{"compound": "diamond cubic Si", "space_group": "Fd-3m", "system": "Au on Si's site next to Te on Si's site, charge 0, spin 1/2, about Cs symmetry, nucleus: Au with 3 Si at 2.35 to 2.38 Å and 1 Te at 2.75 Å, part of the defect and with the most spin", "method": "r²SCAN on HSE06 geometries", "remark": "transition-metal guests' couplings missed their lab check; the orbital term is left out, and may be large", "isotropic ¹⁹⁷Au hyperfine coupling a [MHz]": -45.4, "axial ¹⁹⁷Au hyperfine coupling b (A∥ = a + 2b) [MHz]": 19.6}